Calculated properties

triclinic Bi₃Rh₃O₁₁ (bismuth rhodium oxide) [P1̄] / DFT-r2SCAN / theoretical band gap: 0.00 eV
Li5Ag3Mg4Ge4Te16 [P-4] / DFT-r2SCAN / theoretical band gap: 1.15 eV